First-principles data

## interstitial Cu at the Σ5 (210)[001] symmetric tilt grain boundary in diamond-cubic Si, defect charge +1, 1 atom per 0.99 nm² of GB plane
DFT (r2SCAN) results
remark: not checked against measurements; no finite-size charge correction
segregation energy at the most stable site, relative to an interstitial site in bulk Si (negative = favorable segregation): -0.48 eV